- Sn impurity in strained Si(001) under Cl (ε = +3.5%, Δμ_Cl = −0.45 eV): LDA surface energy (E_surf) 0.781 J/m^2, mean value of the surface stress 0.340 N/m, distance in μ from phase coexistence 0.41 eV, energy change upon segregation ΔE_seg -0.109 eV